Simulation summary

With ωB97M(2)//PBE0-D3(BJ), we obtain for the gas-phase reaction GeH3(NHMe) → GeH4 + HN=CH2 (remark: not checked against measurements) a reaction enthalpy at 298 K of 101.1 kJ/mol. Calculations on the reaction AsH3 → AsH2* + H* (opening one of the surface's Si-Si bonds) on dimerized Si(100)-(2×1) surface saturated with one Cl atom per dimer atom (1.18 nm² cell) with optB88-vdW//r2SCAN+rVV10 (remark: not checked against measurements) yield a reaction energy (from the separated reactants to the adsorbed products) of 0.24 eV. With ωB97X-D3(BJ), we obtain for gaseous AlOF2⁻ (singlet, anion of: difluorooxoaluminium) a Hirshfeld charge on the Al atom of 0.51 e, a Hirshfeld charge on the O atom of -0.76 e and a Hirshfeld charge on each F atom of -0.38 e. Calculations on the reaction AsO(OH)2(g) → AsO(OH)(g) + OH(g) with CCSD(T)//ωB97X-D3(BJ) (remark: not checked against measurements) yield a bond dissociation energy at 0 K of 1.50 eV. With r2SCAN+rVV10, we obtain for a vacancy of Al paired with O in place of N at the 180° domain wall on (21-30) in wurtzite AlN (an IDB* with a kink every 2½ cells, whose step moves those kinks, charge -2, defect at (0.333, 0.667, 0) and (-0.333, 0.333, 0) of the non-polar parent's cell, one defect per 82 Å² of wall) (remark: not checked against measurements; uncorrected for its images' field, which can attract the wall) a binding energy to the wall (positive if they attract) of 0.573 eV and a size of its energy difference between the two domains of 0.000 eV. Calculations on a surface O atom (bonded to 3 Ti, and to Si of the adsorbate; 0.1 Å above the adsorbate-free surface's top heavy atom) beside the adsorbed product of the step O-H* + SiMe3(NMe2) → O-SiMe3* + HNMe2 on TiN(111), with a full layer of O in the places of the next N, and H on one O in three (coverage 1.08 per nm²) with r2SCAN ΔSCF on r2SCAN+rVV10 geometries (remark: its lab check passed, but had no case like this; an idealized termination; the product may have lower forms) yield a core-level O 1s binding energy (from the Fermi level, calibrated to one measured line) of 531.62 eV. Calculations on the product complex of the gas-phase reaction Hf(CH3O)(MeCp)2(CH3) + C6H5OH → Hf(OC6H5)(MeCp)2(CH3) + CH3OH (singlet; second reactant: a molecular model of a phenolic hydroxyl; surface modeled: an oxidised carbon mask, or a resist) with ωB97X-D3(BJ) yield a H-O distance (bond that the reaction forms) of 0.97 Å and a H-O Mayer bond order (bond that the reaction forms) of 0.91. With PBE0-D3(BJ)//ωB97X-D3(BJ), we obtain for dissociative electron ionisation of an isolated WFCl molecule giving neutral WCl, F⁺ and 2 outgoing electrons (remark: not checked against measurements; includes a large, rough spin-orbit shift; a ground state's spin is unsure) a thermochemical threshold energy at 0 K of 23.07 eV. Calculations on SiO2 etching by aqueous OH⁻ plus N(CH3)4⁺ (cluster SiF3-OSiH3, Si-O bond broken) (3 further explicit waters, etchant at 1 mol/L, its parts already together, an alternative to the lowest path found, associative path) with LC-ωPBE-D3(BJ)/SMD//B3LYP-D4 (remark: this method missed its lab check; rough, as a constrained structure stands in for a saddle) yield a Gibbs energy barrier at 25 °C (largest rise from the reactants or any minimum reached first) of 81.6 kJ/mol. With r2SCAN on r2SCAN+rVV10 geometries, we obtain for a C atom (in C2H5N; bonded to 3 H and N) of reacted Ta(NMe2)5 (split into C8H24N4Ta (on Al and Ru), C2H5N (on Al and Ru) and H (on Ru)) on clean RuAl(110) (coverage 1.00 per nm²) (remark: other products may be lower) a Bader charge of C (ground state) of 0.32 e, a Bader charge of C (with the core hole, counting its charge) of -0.76 e and an adsorbate's gain of Bader electrons with the core hole (which overstates the charge transfer) of 0.65. With r2SCAN meta-GGA, we obtain for a B_Sn center in tetragonal rutile tin dioxide (charge -1, B relaxed off the site, like an interstitial beside a vacancy) a distance from B to O (the nearest O among the neighbors of B and of its starting site) of 1.41 Å, a stretching force constant between B and O (the nearest O among the neighbors of B and of its starting site) of 18.2 eV/Å², a distance from B to O (the 2nd to 3rd nearest O among the neighbors of B and of its starting site) of 1.42 Å, a stretching force constant between B and O (the 2nd to 3rd nearest O among the neighbors of B and of its starting site) of 16.1 eV/Å², a distance from B to O (the 4th to 5th nearest O among the neighbors of B and of its starting site) of 2.86 Å and a stretching force constant between B and O (the 4th to 5th nearest O among the neighbors of B and of its starting site) of -1.0 eV/Å². With PBE0-D3(BJ)//ωB97X-D3(BJ), we obtain for the gas-phase dissociative ionization e⁻ + i-C3F7CN → CF3CFCN + CF3⁺ + 2 e⁻ (parent molecule: heptafluoroisobutyronitrile) a thermochemical threshold energy at 0 K of 12.20 eV.